Simulation summary

Al8Zn5Mo (space group I-4m2) by DFT (r2SCAN) -> spectral reflectance R(λ) at 450 nm 67 %, spectral reflectance R(λ) at 550 nm 67 %, spectral reflectance R(λ) at 633 nm 63 %, spectral reflectance R(λ) at 650 nm 63 %
CuCaBaGe3 (space group Fmmm) by DFT (r2SCAN) -> spectral reflectance R(λ) at 450 nm 41 %, spectral reflectance R(λ) at 550 nm 46 %, spectral reflectance R(λ) at 633 nm 45 %, spectral reflectance R(λ) at 650 nm 45 %